[ωB97M-V/SMD//B3LYP-D4] acid hydrolysis of the Ge–O bond in Ge(OH)₃-OSi(OH)₃ (a cluster model of SiGe oxide) with aqueous H₃O⁺, extra explicit waters: 3, etchant: 1 M, mechanism: associative (remark: this method missed its lab check; probably too high, as the hydronium must stay beside the bond): G(reactant complex) − G(separated reactants) at 25 °C = 23.6 kJ/mol, G_rel of the 1st intermediate (adduct, T = 25 °C, referenced to separated reactants) = 46.2 kJ/mol, free energy of intermediate 2 (an adduct) with respect to the isolated reactants at 25 °C = 63.6 kJ/mol, product-complex free energy at 25 °C, referenced to the free reactants = 39.2 kJ/mol
[ωB97M-V/SMD//B3LYP-D4] aqueous cleavage of the Si-Si bond of Si(OSiH3)2(SiH3)-SiH3 (a cluster model of silicon under its native oxide) by water, direct pathway with no adduct intermediate, in pure water, 3 extra water molecules treated explicitly (remark: this method missed its lab check): G(reactant complex) − G(separated reactants) at 25 °C = 27.6 kJ/mol, Gibbs free energy of TS1 (Si–O formation, Si–Si cleavage and H transfer) relative to the separated reactants at 25 °C = 89.9 kJ/mol, free energy at 25 °C of the bond-cleaved intermediate with a new group on the centre, relative to the isolated reactants = 70.7 kJ/mol, TS2 free energy vs. free reactants (3 H transfers, 25 °C) = 74.3 kJ/mol, product-complex free energy at 25 °C, referenced to the free reactants = -100.4 kJ/mol
[ωB97M-V/C-PCM//B3LYP-D4] the aqueous cleavage of the Ge-O bond of Ge(OH)3-OGeH3 (a cluster model of GeO2) by water, 3 further explicit waters, in pure water, associative path (remark: this method missed its lab check): G(reactant complex) − G(separated reactants) at 25 °C = 21.1 kJ/mol, G_rel of the 1st intermediate (adduct, T = 25 °C, referenced to separated reactants) = 35.4 kJ/mol, free energy of intermediate 2 (an adduct) with respect to the isolated reactants at 25 °C = 70.1 kJ/mol, free energy of adduct intermediate IM3 with respect to the isolated reactants at 25 °C = 31.7 kJ/mol, Gibbs free energy of the fourth transition state (Ge-O bond cleavage) relative to the separated reactants at 25 °C = 43.0 kJ/mol, product-complex free energy at 25 °C, referenced to the free reactants = 21.5 kJ/mol
[ωB97M-V/C-PCM//B3LYP-D4] the aqueous cleavage of the Si-O bond of Si(CH3)2(OH)-OSi(OH)3 (a cluster model of a low-k organosilicate) by OH⁻, 3 further explicit waters, etchant at 1 mol/L, associative path (remark: this method missed its lab check): G(reactant complex) − G(separated reactants) at 25 °C = -30.4 kJ/mol, ΔG_TS1 relative to the sum of the isolated reactants (Si–O bond making, T = 25 °C) = 39.6 kJ/mol, G(adduct intermediate) − G(separated reactants) at 25 °C = 31.4 kJ/mol, Gibbs free energy change ΔG on going from the separated reactants to the second TS (Si–O scission) at 25 °C = 52.7 kJ/mol, product-complex free energy at 25 °C, referenced to the free reactants = -5.6 kJ/mol